Computed values

amorphous InGaZnO4, O atom (bonded to 2 In and 1 Zn; 3.17 Å from the defect) at an O vacancy (charge +2; the missing O was bonded to 2 In and 2 Zn; nearest metals Zn at 2.2 Å, In at 2.3 Å, In at 2.4 Å, Zn at 2.5 Å and Zn at 3.4 Å); DFT-r2SCAN (remark: such values missed their lab check; a learned potential made the glass); ¹⁷O quadrupole coupling constant (C_Q): 4.19 MHz; EFG asymmetry parameter η: 0.28
non-crystalline In–Ga–Zn oxide with [In]:[Ga]:[Zn] = 2:2:1, O atom (bonded to 4 In; 3.50 Å from the defect) at interstitial H (charge -1; as a hydroxyl; nearest metals Zn at 2.4 Å, In at 2.7 Å, In at 2.8 Å, Ga at 2.9 Å and In at 3.1 Å); DFT-r2SCAN (remark: such values missed their lab check; a learned potential made the glass; metals trap two of the electrons, and in HSE06 such forms are almost never as stable as charge +1); ¹⁷O quadrupole coupling constant (C_Q): -1.61 MHz; EFG asymmetry parameter η: 0.13